According to r²SCAN, AlTaO4 (P-421m) has a calculated least direct gap of 3.29 eV.
At the PBE level, CaPt2Ga2 (I4/mmm) shows a volume of 19.6 Å³ per atom.
According to r²SCAN+rVV10, Zr5Sn2N3 (R-3m, #166) has a magnetic moment of 0.00 μB per atom.
At the RPBE level, SrIn3 (I4/mcm) (compare: mixture) shows a volume in RPBE of 30.68 Å³ per atom and a formation energy in RPBE of -0.287 eV per atom.